* gas-phase reaction Mo(OiPr)4 → MoH(OiPr)3 + Me2CO: transition-state theory on PBE0-D3(BJ) (remark: not checked against measurements; a ground state's spin is unsure) log10 k∞ (s⁻¹) at 200 °C -0.1, log10 k∞ (s⁻¹) at 300 °C 2.2, log10 k∞ (s⁻¹) at 400 °C 3.9
* decomposition of adsorbed BH2OCH(CH2N(CH3)2)(CH3) to adsorbed 1-dimethylamino-2-propoxide and adsorbed BH2 on Cu(111), dmap: 1-dimethylamino-2-propoxide: harmonic transition-state theory on optB88-vdW//rev-vdW-DF2 (remark: the same calculation in rev-vdW-DF2 missed its lab check on barriers) log₁₀ of the forward rate constant kf (s⁻¹) at 200 °C 1.0, log₁₀ of the forward rate constant kf (s⁻¹) at 300 °C 3.1, log₁₀ of the forward rate constant kf (s⁻¹) at 400 °C 4.6, base-10 logarithm of the per-site reverse rate constant in s⁻¹ at 300 °C and unit coverages 9.9, log10 γ at 300 °C, γ = reaction probability per gas-surface collision -8.5
* bare (0001) surface of α-Al2O3, ordered monolayer of the sulfonic acid C6H6O3S (R-SO3H → RSO3* + H*, R = phenyl, H* on a surface anion), 2.56 molecules per nm², 1 per cell: rev-vdW-DF2 average number of molecule–surface bonds 1 per molecule, d(O_mol–Al_surf) 1.81 Å
* bcc W(100) with an ordered adlayer of one O atom per primitive surface cell, primitive surface cell: r2SCAN + Boltzmann transport (remark: this method missed its lab check; the bare face reconstructs in a wider cell; the layer's order was imposed; the layer has no moiré or disorder to scatter from) diffusivity of surface scattering, 1 - p (0 if perfectly specular) 0.311, resistivity increase due to surface scattering times film thickness, per surface, for thick films 6.05 μΩ cm nm
* InGaZnO4 (amorphous, low density, 5.24 g/cm³), Ga atom (with a share of the trapped electrons; neighbours O at 1.90, 1.91 and 2.06 Å; nearest metal Zn at 2.50 Å; 1.68 Å from the defect) at an O vacancy (charge 0; the missing O was bonded to 2 Ga and 1 Zn; nearest metals Zn at 1.4 Å, Ga at 1.7 Å, Ga at 2.8 Å, Ga at 3.6 Å and In at 3.7 Å): LAK on r2SCAN geometries (remark: such values missed their lab check; a learned potential made the glass) ⁷¹Ga C_Q -31.7 MHz, EFG tensor asymmetry 0.58
* gaseous TiC10H27N3Si in the saturated vapor over solid Ti2(C6H15NSi)2(NMe2)4 (C6H15NSi has SMILES CC[Si]([N-2])(CC)CC), molecular crystal, space group P21/c, 2 formula units per primitive cell: r2SCAN+rVV10//rev-vdW-DF2 (remark: the same calculation in rev-vdW-DF2 missed its lab check on differences between like compounds; melting and decomposition are ignored) mole fraction in the saturated vapor at a total pressure of 1 Torr 4.9e-14
* RuCpEt(CO)2 adsorbed on Si(100)-(2×1), with one H on each dimer atom, coverage 0.85 per nm², intact: r2SCAN+rVV10 (remark: not checked against measurements) binding energy to the surface (negative if bound) -0.52 eV
* the gas-phase dissociative electron attachment e⁻ + HfCp(OH)3 → Hf(OH)3⁻ + Cp: r2SCAN-D4//ωB97X-D3(BJ) (remark: not checked against measurements) thermochemical threshold at 0 K 3.62 eV
* the reaction MoO2I2* → MoOI2* + O* on Si-terminated hexagonal MoSi2(10-11): harmonic transition-state theory on optB88-vdW//rev-vdW-DF2 (remark: the same calculation in rev-vdW-DF2 missed its lab check on barriers; it probably has a faster way to split) log₁₀ of the forward rate constant kf (s⁻¹) at 200 °C 6.4, log₁₀ of the forward rate constant kf (s⁻¹) at 300 °C 7.6, log₁₀ of the forward rate constant kf (s⁻¹) at 400 °C 8.4, base-10 logarithm of the per-site reverse rate constant in s⁻¹ at 300 °C and unit coverages 2.0, log10 γ at 300 °C, γ = reaction probability per gas-surface collision 0.0
* (NH2 + H)/AlN(10-10) at full coverage (one NH2 atop each surface Al, one H atop each surface N), band of the symmetric N-H stretch of weakly hydrogen-bonded NH2 bonded to Al and Hf (one mode per cell) at the reacting site after the step N-H* + Hf(NMe2)4 → N-Hf(NMe2)3* + HNMe2, 0.9 nm² cell: DFT (PBEsol) (remark: the product may have lower forms) harmonic frequency 3241 cm^-1
* the aqueous cleavage of the P-O bond of PO(OH)2-OSi(OH)3 (a cluster model of phosphosilicate glass) by HF, 3 further explicit waters, etchant at 1 mol/L, associative path: r2SCAN-D4/SMD//B3LYP-D4 (remark: this method missed its lab check) relative Gibbs energy of the pre-reactive complex (25 °C, separated reactants as zero) -13.5 kJ mol⁻¹, G_rel of the P–F bond-forming, H-transfer transition state TS1 (25 °C, zero at separated reactants) 70.5 kJ mol⁻¹, free energy ΔG of the reaction intermediate referenced to infinitely separated reactants (adduct, 25 °C) 53.8 kJ mol⁻¹, free energy at 25 °C of the transition state TS2 for P–O cleavage with 2-fold H transfer relative to the reactants at infinite separation 90.3 kJ mol⁻¹, ΔG(separated reactants → product complex) at 25 °C -8.6 kJ mol⁻¹
* Ir(111)-(2×2) with 0.25 ML of O in fcc sites, surface Ir atom (bonded to 9 Ir, and to O of the adsorbate; 1.2 Å below the adsorbate-free surface's top heavy atom) beside intact adsorbed MeOH, coverage 0.98 per nm²: r2SCAN ΔSCF on r2SCAN+rVV10 geometries Ir 4f7/2 binding energy (referenced to the Fermi level, calibrated to one measured line) 60.47 eV, iridium 4f7/2 core-electron binding energy shift (ΔCEBE) from the same level in the substrate -0.34 eV, Ir 4f7/2 core-level shift excluding final-state screening, relative to the same line of the substrate -0.36 eV, Ir 4f7/2 core-level shift from the substrate line (final-state part only) 0.02 eV
* ordinary Si-O bond in the near-interface region of a-SiO2 on a-InGaZnO4, model 2, 2.1 Å into the amorphous SiO2 from interface 1, total charge 0, reaction: Si-O + NH3 → Si-NH2 + H-O: r2SCAN + harmonic transition-state theory (remark: one path at one site in one model; may include a change elsewhere in the stack; only H's modes are counted, with one too many at the saddle; no tunnelling; not checked against measurements) forward H/D kinetic isotope effect at 125 °C 1.8, forward H/D kinetic isotope effect at 400 °C 1.4, ratio of reverse rate constants for H and D, kr(H)/kr(D), at 125 °C 1.5, ratio of reverse rate constants for H and D, kr(H)/kr(D), at 400 °C 1.3
* the gas-phase reaction [Ga(OMe)3]2 → 2 Ga(OMe)3: a collision-limit estimate on CCSD(T)//PBE0-D3(BJ) (remark: not checked against measurements) log₁₀ of the upper-bound high-pressure-limit rate coefficient in s⁻¹ at 200 °C -3.3, log₁₀ of the upper-bound high-pressure-limit rate coefficient in s⁻¹ at 300 °C 0.7, log₁₀ of the upper-bound high-pressure-limit rate coefficient in s⁻¹ at 400 °C 3.5
* amorphous indium-gallium oxide (3:1 In:Ga), In atom (bonded to 6 O at 2.07 to 2.39 Å), defect-free, quenched sample 1: LAK on r2SCAN geometries (remark: such values missed their lab check, which had only other elements; a learned potential made the glass) ¹¹⁵In C_Q -254 MHz
* fluorinated bixbyite In2O3(111), F areal density 3.4 × 10¹⁴ cm⁻², reaction In* + 3 F* + CH4(g) → In vacancy + InF2(CH3)(g) + HF(g) at a top In atom (originally bonded to 3 O and 3 F), 1.78 nm² cell: HSE06-D3(BJ)//r2SCAN+rVV10 (remark: r2SCAN+rVV10 missed its lab check on which materials etch) net reaction energy per atom removed 6.46 eV
* neutral Xe atom interacting with a neutral Pt atom in vacuum, lowest electronic state found, the interaction energy over the bare nuclei's repulsion: scalar-relativistic r2SCAN (remark: not checked against measurements) Coulomb screening function at an internuclear distance of 0.9 Å 0.00808, Coulomb screening function at an internuclear distance of 1 Å 0.00568, Coulomb screening function at an internuclear distance of 1.1 Å 0.00396
* TiI* + H* → Ti* + HI* on an Al-terminated Al3Ti(110) slab: rev-vdW-DF2 dTS(Ti-I), breaking bond 4.70 Å, transition-state I–H distance for the bond being formed 1.71 Å, imaginary frequency of the transition state (magnitude, rigid slab) 13 cm^-1, net adsorbate charge at the transition state from Bader analysis 0.35 e, change in forward activation energy on including zero-point energy -0.06 eV
* B-Ta2O5 (space group C2/c), titanium at an interstitial site, in the growth that favours it most, with chemical potentials relative to the elements of -1.77 eV for Ti: r2SCAN with HSE06 band edges (remark: a lower state may be missing; the defect may not keep this charge in a larger cell; not checked against measurements) formation energy (charge -1, Fermi level at VBM) 6.24 eV
* gaseous HfCl4(py), name: tetrachloro(pyridine)hafnium: ωB97M-V//ωB97X-D3(BJ) C 2p character of the orbital vacated on vertical ionization 88 %, Cl 3p character of the orbital vacated on vertical ionization 10 %, √⟨r²⟩ of the orbital emptied upon vertical ionization 2.1 Å
* amorphous indium-gallium oxide (1:1 In:Ga), Ga atom (bonded to 5 O at 1.84 to 2.06 Å), defect-free, quenched sample 2: HSE06 on r2SCAN geometries (remark: such values missed their lab check; a learned potential made the glass) ⁷¹Ga C_Q 25.4 MHz
* third intermediate in the aqueous cleavage of the Si-O bond of Si(OSiH3)2(OH)-OSiH3 (a cluster model of SiO2) by water (helped by H2PO4⁻), 3 further explicit waters, etchant at 1 mol/L, associative path; at this point: adduct: B3LYP-D4/C-PCM interatomic distance r(Si-O) for the bond to the departing group 2.004 Å
* periclase (MgO), hydrogen at an interstitial site complexed with hydrogen at an interstitial site, charge 0: DFT (r2SCAN) average partial charge from Bader analysis of 2 oxygen atoms 4.0 Å away from the defect center -1.66 e
* ordered In0.125Al0.875N (space group Cm), ruthenium substitutional on indium, an ordered alloy: DFT (r2SCAN) (remark: the spin is unsure) local magnetic moment on the Ru atom in charge state +2, within its PAW sphere 0.64 μ_B, local magnetic moment on the Ru atom in charge state 0, within its PAW sphere 0.66 μ_B, local magnetic moment on the Ru atom in charge state -2, within its PAW sphere 2.03 μ_B